crystal; case; theory; shortest non-bonded adsorbate H to surface C distance [Å]
RuCp2 adsorbed on graphite(0001); molecular adsorbate, areal density 0.77 nm⁻²; r²SCAN+rVV10; 2.78